Simulation summary

[BEEF-vdW] Ti4Co2AgIn4 (space group P2/m, #10): atomic volume = 18.2 Å³ per atom
[DFT-PBEsol] Sr2CrReO6 (space group Fm-3m) (remark: doubtful): atomic volume = 11.6 Å³ per atom
[OFR2] Ta2CuCS2 (space group P3m1, #156): atomic volume = 14.5 Å³ per atom
[DFT-r2SCAN] Co2Ag2Cu3 (space group R3m, #160), at 3 GPa: atomic volume = 12.9 Å³ per atom